Calculated properties

* Ni2IrPt in R-3m, (0001) surface: r2SCAN vacuum work function 5.11 eV
* YSc₃C₃ in #161: r2SCAN net spin moment 0.00 μB/atom
* BiGaO3 in R3c: r2SCAN ΔH_f -1.65 eV per atom
* CdInO(BO₃) in #62: HSE06 calculated smallest direct band-gap energy E_g,dir 3.48 eV, calculated band gap including spin-orbit coupling 3.48 eV
* CaFe2O4 in Pnma: r2SCAN+U weighted surface energy γ̄ (Wulff shape) 1.28 J m-2, fraction of the Wulff shape covered by the predominant {hkl} family 35 %, flatness of the crystal's equilibrium form 1.17, equilibrium crystal shape (ECS) elongation 1.02, degree of sphericity of the equilibrium crystal habit 0.94, formation energy ΔE_f for a 5 nm crystallite -2.083 eV per atom
* graţianite (Bi₂MnS₄), (311̄) surface plane: r2SCAN+rVV10 specific surface energy 0.53 J m-2
* Sr2Cu2Ga in Immm, (121) surface: r2SCAN vacuum work function 2.83 eV
* BiMgZnVO6 in P21/m: r2SCAN D_calc 5.62 g/cc, formation energy with respect to competing phases 23 meV/atom, E_coh 4.91 eV per atom
* Na₂ThIn₂Pb₃ in #44: r2SCAN+rVV10 D_calc 8.57 g/cc, E_coh 3.18 eV per atom, density of states at the Fermi level 0.505 per eV per atom
* CuCdGeO₄ in #14: HSE06 calculated band gap 3.31 eV
* Sn3Se2S in Pnma: r2SCAN+rVV10 D_calc 5.74 g/cc, formation energy with respect to competing phases 4 meV/atom, E_coh 3.64 eV per atom
* Sr₄Ca₂Hf₃O₁₀S₂ in #14: HSE06 calculated band gap 4.06 eV
* Al₂MoO₆ in #136: PBEsol D_calc 4.72 g/cc, formation energy with respect to competing phases 55 meV/atom
* NiInTe4 in P2/m: r2SCAN+rVV10 D_calc 7.29 g/cc, formation energy with respect to competing phases 98 meV/atom, E_coh 3.13 eV per atom, density of states at the Fermi level 0.42 per eV per atom
* Ge₃As₄ in #215: HSE06 volume 23.3 Å³ per atom
* Co₂WN₃ in #8: r2SCAN volume 11.4 Å³ per atom
* LiSrAs(210) in #62: r2SCAN+rVV10 specific surface energy 0.83 J m-2
* Rh₇PdZn₆Te in #25: r2SCAN ΔH_f -0.41 eV per atom
* La₃CuSiSe₇ in #173: r2SCAN+rVV10 net spin moment 0.00 μB/atom
* SrCaMg₄N₄ in #164: HSE06 calculated band gap 3.08 eV
* calcium yttrium aluminate(100) in #107: r2SCAN ionization potential (IP) 5.00 eV
* zirconium thallium carbide MAX phase(101̄2): r2SCAN vacuum work function 3.21 eV
* KNaNi₂Rh₂AlSi₃ in #99: r2SCAN volume 17.7 Å³ per atom
* MgS₂ in #205: HSE06 calculated smallest direct band-gap energy E_g,dir 3.82 eV, D_calc 2.59 g/cc, formation energy with respect to competing phases 8 meV/atom